Computed values

Task: estimate the HSE result for tetragonal Hf₂N₂S (I4/mmm, #139).
Answer: theoretical band gap 2.53 eV

Task: estimate the HSE result for CaNi2Si (R-3m).
Answer: theoretical band gap 0.00 eV